DFT results

At the r²SCAN level, Sc2Al2C3 in R-3m (no spin) shows a V/N of 12.1 Å^3/atom.

According to HSE06 with spin-orbit coupling where it matters, at 300 K, Zn2GaPN4 in Pc has an n-type DOS effective mass m$_d$* at the HSE06 level of 0.31 mₑ.

At the r²SCAN level, triclinic Bi$_2$O$_5$S in P1 (spin-unpolarized) shows a ΔE$_f$ of -1.34 eV per atom.

At the r²SCAN level, tetragonal NiPd$_4$SiSn in P4/mmm shows a V/N of 15.1 Å^3/atom.

At the r²SCAN level, the cubic C$_4$ScZr$_3$ (100) surface in Pm-3m (remark: on the ScZrC2 side of (100), nearest to C and Zr) shows a dissociation barrier of adsorbed NH$_3$ (r2SCAN) of 0.76 eV, a r²SCAN transition state energy for dissociative chemisorption of NH$_3$ of -0.08 eV and a dissociative chemisorption energy of NH$_3$ with fragments on neighbouring sites at the r²SCAN level of -0.71 eV.

At the r²SCAN level, the hexagonal AlN$_3$Zr$_4$ (10-12) surface in P6$_3$/mmc shows an E$_{surf}$ of 1.97 J m-2.

At the r²SCAN level, Ti3Al7Ge2 in C2/m shows a K$_0$ of 118 GPa.

According to HSE06, Ba2CaIn2O6 in I4/mmm has a ΔE$_f$ of -2.23 eV per atom.

At the HSE06 level, BaSm2PtO5 in P4/mbm (remark: 4f levels left out) shows a computed smallest direct gap of 4.02 eV and a computed E$_g$^SOC of 3.75 eV.

According to HSE06, trigonal O$_9$Ta$_2$V$_4$ in P-3c1 has a maximum magnetic moment on an individual atom of 2.18 μ_B, a μ$_{0M}$ of 0.00 T and an energy by which FM order is favored over the best competing order of -194 meV per magnetic atom.

According to r²SCAN, the orthorhombic MoN$_2$Ti (001) surface in Pmmn has a ΔE_H$_2$O* (r2SCAN) of -0.77 eV, a ΔE_NH$_3$* (r2SCAN) of -1.11 eV and a r2SCAN adsorption energy difference (H$_2$O minus NH$_3$) of 0.34 eV.

According to the study of a defect (r²SCAN+rVV10, against HSE06's band edges, with one trapped carrier's self-interaction removed), an antimony atom occupying a tellurium lattice site (SbTe) in orthorhombic HgMg$_2$Te$_3$ in Cmc2$_1$ has a defect formation energy at mid-gap under the most favorable growth conditions of 1.06 eV.